compound; symmetry; system; method; conduction band minimum below the vacuum level [eV]
triclinic ordered CuGa0.75Al0.25Se2; P1; (10-1) surface, top layer Cu2GaAlSe4, then Cu2Ga2Se4, from the bulk band edges; r2SCAN; 4.4